DFT results

ScPtAu2 [P4mm] / r2SCAN meta-GGA / shortest Sc–Au distance: 2.76 Å / shortest Pt–Au distance: 2.81 Å / shortest Sc–Pt distance: 2.81 Å
C9H14O4S [#2] / r²SCAN+rVV10 / shortest C–H distance: 1.08 Å / shortest C–O distance: 1.21 Å / shortest O–S distance: 1.43 Å / shortest C–C distance: 1.47 Å
Sr2YbRuO6 [#14] / r2SCAN meta-GGA / shortest Ru–O distance: 1.95 Å / shortest Yb–O distance: 2.18 Å / shortest Sr–O distance: 2.54 Å
C7H6ClN5 [#14] / r²SCAN+rVV10 / shortest H–N distance: 1.02 Å / shortest C–H distance: 1.08 Å / shortest N–N distance: 1.28 Å / shortest C–N distance: 1.33 Å / shortest C–C distance: 1.38 Å / shortest C–Cl distance: 1.72 Å
Y4SbTeSe2 [#10] / r²SCAN+rVV10 / shortest Y–Se distance: 2.86 Å / shortest Y–Sb distance: 3.03 Å / shortest Y–Te distance: 3.09 Å
K6H5Cl [#12] / r2SCAN meta-GGA / shortest K–H distance: 2.75 Å / shortest K–Cl distance: 3.03 Å
Ag2CuF4 [#65] / r²SCAN+U / shortest Cu–F distance: 1.89 Å / shortest Ag–F distance: 2.37 Å
WPt4Cu [#12] / r2SCAN meta-GGA / shortest Pt–Cu distance: 2.67 Å / shortest W–Pt distance: 2.68 Å
LiGeBr3 [#161] / r²SCAN+rVV10 / shortest Ge–Br distance: 2.57 Å / shortest Li–Br distance: 2.64 Å
Ti5VCo4 [#123] / r2SCAN meta-GGA / shortest Ti–Co distance: 2.57 Å / shortest Ti–V distance: 2.68 Å
C6H8AgN3O2 [#4] / r²SCAN+rVV10 / shortest N–H distance: 1.02 Å / shortest C–H distance: 1.08 Å / shortest C–O distance: 1.25 Å / shortest C–N distance: 1.33 Å / shortest C–C distance: 1.37 Å / shortest Ag–N distance: 2.09 Å
ordered CaMg0.5Zn1.5 [#166] / r2SCAN meta-GGA / shortest Mg–Zn distance: 2.82 Å / shortest Ca–Zn distance: 3.32 Å
Sc3Pd3Al2 [#193] / r2SCAN meta-GGA / shortest Sc–Pd distance: 2.66 Å / shortest Al–Al distance: 2.68 Å
LaCo5Ge3 [Cmcm] / r2SCAN meta-GGA / shortest Co–Ge distance: 2.29 Å / shortest Co–Co distance: 2.33 Å / shortest La–Ge distance: 3.13 Å
SrZn6Ga4 [P-6m2] / r2SCAN meta-GGA / shortest Zn–Ga distance: 2.57 Å / shortest Sr–Ga distance: 3.31 Å
Rh2ZrGa [Fm-3m] / r2SCAN meta-GGA / shortest Rh–Ga distance: 2.72 Å / shortest Rh–Zr distance: 2.72 Å
TmRu3B2 [#191] / r2SCAN meta-GGA / shortest Ru–B distance: 2.18 Å / shortest Tm–Tm distance: 3.01 Å
Ca3Ni3(AsO4)4 [#14] / r²SCAN+U / shortest As–O distance: 1.66 Å / shortest Ni–O distance: 1.95 Å / shortest Ca–O distance: 2.28 Å
SrMgSn [#62] / r2SCAN meta-GGA / shortest Mg–Sn distance: 2.96 Å / shortest Sr–Sn distance: 3.42 Å
magnesium silver antimonide [#62] / r2SCAN meta-GGA / shortest Ag–Sb distance: 2.80 Å / shortest Mg–Sb distance: 2.84 Å
Sc5Ni2In4 [#55] / r2SCAN meta-GGA / shortest Sc–Ni distance: 2.57 Å / shortest Ni–In distance: 2.75 Å / shortest Sc–In distance: 2.99 Å
HfTiMnRh [#216] / r2SCAN meta-GGA / shortest Hf–Mn distance: 2.70 Å / shortest Hf–Rh distance: 2.70 Å / shortest Ti–Mn distance: 2.70 Å
KCaPuF6 [#163] / r²SCAN+U / shortest Ca–F distance: 2.26 Å / shortest Pu–F distance: 2.30 Å / shortest K–F distance: 2.68 Å
NbW3Fe8 [#156] / r2SCAN meta-GGA / shortest Fe–Fe distance: 2.36 Å / shortest W–Fe distance: 2.74 Å / shortest Nb–Fe distance: 2.81 Å